Computed values

TiN/o-Hf₀.₅Zr₀.₅O₂/TiN stack in short circuit ((001)-oriented Pca2_1 film, Ti-terminated (111) electrodes), 8 cation planes thick, ordered alloy, rock-salt TiN strained to fit the film, abrupt single-domain model, polarization counted from cubic fluorite, with Nb in place of the metal of the electrode's first plane at its top interface | LDA on r2SCAN+rVV10 geometries (remark: not checked against measurements) | difference between the polarities in the two interfaces' mean electron barrier (polarized up minus down): 0.61 eV | energy difference between the polarities (polarized up minus down): -0.23 J/m²